## K₂NiF₆ (space group Fm-3m)
HSE06 results
atomic volume: 15.3 Å^3/atom

## Cd₂STe (space group I-42d)
GGA-PBEsol results
atomic volume: 29.1 Å^3/atom

## HfGeN₂O (space group Cc)
r²SCAN results
atomic volume: 17.0 Å^3/atom

## Ga₂SiSe (space group I-42d)
MS-PBEl results
atomic volume: 23.6 Å^3/atom

## Y₆RuRh₅ (space group Cmmm)
GGA-PBEsol results
atomic volume: 19.3 Å^3/atom

## ScTaN₂ (space group P6₃/mmc)
r²SCAN results
atomic volume: 10.8 Å^3/atom

## TiMo3 (space group Immm)
HSE06 results
atomic volume: 15.4 Å^3/atom

## Zn₄Hf₃SnO₁₂ (space group P-1)
GGA-PBEsol results
atomic volume: 11.1 Å^3/atom

## Y₆AgAuZn₄ (space group I4/mmm)
OFR2 results
atomic volume: 22.2 Å^3/atom

## Al₃PAs₂ (space group P6₃mc)
GGA-PBEsol results
atomic volume: 22.1 Å^3/atom

## CaAuMg₂Ga (space group Fmm2)
GGA-PBEsol results
atomic volume: 22.1 Å^3/atom

## Mo₂C (space group I4/mcm)
SevenNet-l3i5 (machine-learned potential) results
atomic volume: 11.8 Å^3/atom

## Ag2CuAl4 (space group Cm)
SevenNet-0 (machine-learned potential) results
atomic volume: 16.0 Å^3/atom

## Cs₂BaSrTe₂F₂ (space group P4mm)
r²SCAN results
atomic volume: 33.2 Å^3/atom

## Ni₃Al₂ZnGa (space group C2/m)
GGA-PBEsol results
atomic volume: 13.0 Å^3/atom

## K₄Pd₂TeSe₃ (space group Cm)
MACE-MPA-0 (machine-learned potential) results
atomic volume: 30.4 Å^3/atom